{"formula": "δ-AlLiO2", "xc": "DFT (r2SCAN)", "electronic permittivity": 3.00, "lowest optical vibration [cm⁻¹]": 185, "highest vibration at Γ, with the longitudinal shift [cm⁻¹]": 859, "polar coupling factor 1/ε∞ − 1/ε0": 0.265}
{"formula": "rhombohedral LaRbO2", "sg": "R-3m, #166", "xc": "DFT (r2SCAN)", "rise of pressure for each kelvin at fixed volume and 300 K by r2SCAN [MPa/K]": 2.78, "absolute value of the change of pressure for each kelvin at fixed volume and 300 K by r2SCAN [MPa/K]": 2.78}